First-principles data

compound  space group  functional  result
β-SrBr2  Fm-3m  HSE06  computed bandgap energy 5.4 eV
trigonal PbHg2F6  P-3m1  r2SCAN  density 8.77 g/cm^3; ΔE vs. competing phases 8 meV/atom; cohesive energy (E_coh) 2.93 eV per atom
tetragonal Li2CdSiO4  I-42m  r2SCAN  net magnetization 0.0 μB/atom
Mg2(CO3)I2  P321  r2SCAN  atomic volume 21 A^3/atom